Simulation summary

When a two-dimensional (2D) nanosheet of MoWS3Se (in-plane uniaxial ε = -2%, ⊥ shortest lattice translation) is calculated with revTPSS (remark: doubtful), the VBM depth below vacuum is 5.86 eV.
We ran HSE12s on a two-dimensional (2D) nanosheet of ordered SnSe0.75Te0.25 (+1.5% in-plane biaxial strain) and found that its VBM depth below vacuum is 4.84 eV.